{"compound": "platinum dialuminide (PtAl₂)", "space_group": "Fm-3m", "system": "S trapped at a vacancy of Al, S next to 4 Pt and 6 Al", "method": "PBEsol on rescaled r2SCAN geometries", "remark": "not checked against measurements; the lowest interstitial has a host atom off its site, which may take a high barrier to reach; in the undisturbed crystal it would dissolve less, bind to vacancies much more strongly and perhaps move faster", "binding energy of interstitial sulfur to the vacancy excluding ZPE (positive for attraction) [eV]": 0.81, "S–vacancy binding energy (relative to interstitial S, positive for attraction, with r2SCAN ZPE correction) [eV]": 0.81}
{"compound": "TaN", "space_group": "P-6m2", "system": "S trapped at a vacancy of Ta, S next to 2 N", "method": "r2SCAN", "remark": "not checked against measurements; the small cell strains the interstitial, raising its energy", "binding energy of interstitial sulfur to the vacancy excluding ZPE (positive for attraction) [eV]": 3.94, "ZPE-corrected binding energy of interstitial sulfur to the vacancy (positive for attraction) [eV]": 3.98}